Simulation summary

diffusion of the interstitial H along the coincidence interface of RuAl(110) with Si-terminated 3C-SiC(111), domain-matched at 13:20 surface unit cells, 16.1° twist, SiC carrying strains of 0.8% and -1.3%; RPBE (remark: the same calculation in r2SCAN missed its lab check; an idealized interface); energy change on moving the defect from bulk RuAl to the boundary (negative if energetically favourable): -0.68 eV